First-principles data

## free-standing (101) slab of tetragonal (P42/nmc) HfO2 with 5 cation layers, orientation given for a 3.6 × 3.6 × 5.2 Å bulk cell, each surface with 2 NH in place of 2 O per 45 Å²
r²SCAN+rVV10 results
remark: not checked against measurements; it may have no barrier to the lower form; only metastable
surface stress f_xx (x along the 7.13 Å cell edge, tensile > 0): 5.84 N/m
transverse surface stress (90° to the 7.13 Å cell axis, tensile > 0): 5.38 N/m
abs. shear surface stress (along the 7.13 Å cell axis): 0.01 N/m